Task: estimate the r2SCAN meta-GGA result for Pd6PbTe2 (I4mm).
Answer: volume 19.4 Å³ per atom

Task: estimate the r2SCAN meta-GGA result for La4Mn2Fe2O11 (P1).
Answer: largest atomic moment 3.55 μB, magnetisation 0.00 T, size of the spin polarisation at Fermi level 0.0 % and lead of parallel spins over the best other order -53 meV per magnetic atom